When SrCaAu2Zn2 (Pmc21) (1 + 1 superlattice) is calculated with HSE06, the formation energy is -0.56 eV per atom.
When ZrNbC (P-3m1) (2 + 2 superlattice) is calculated with HSE06, the DOS near E_F (about ±0.4 eV) is 0.458 states/eV per atom.